argutite (GeO2), (001) surface, slab thickness = 5.8 Å by r²SCAN → average nearest-neighbor distance 1.791 angstrom, film thickness (nucleus to nucleus) 5.708 angstrom, minimum atomic pair distance r_min 1.791 angstrom
L10 AgPd by EAM (force field) → average volume per atom 15.7 Å³/atom
Cu3Au-type Ni3Mn, (111) surface, slab thickness = 6.1 Å by PBE → density of electronic states g(E) within roughly 0.2 eV on either side of the Fermi level 1.310 states/eV per atom, spin polarization P close to the Fermi level -28.62 %, largest local magnetic moment (spin contribution) 3.529 Bohr magnetons
Al7GaP4As4 (space group Pmm2), neutral vacant phosphorus site (next to 3 Al and 1 Ga), 32 atoms/cell by PBEsol (remark: doubtful) → net magnetic moment of the simulation cell (spin only) 0.334 Bohr magnetons, largest local magnetic moment (spin contribution) 0.041 Bohr magnetons